DFT results

Calculations on the point defect P_Se (site 1 of 2) in NbSe2Br2 (No. 12) (1 of 20 replaced) with vdW-DF-cx (remark: doubtful: it includes the strain energy of another functional's geometry) yield a substitution energy E_sub of 0.66 eV.